Calculated properties

Q: What does r2SCAN meta-GGA give for Ba3Au2In7 (R-3m)?
A: The real relative permittivity (n² − k²) at 633 nm is -9.9 and the imaginary permittivity ε″ at 633 nm is 18.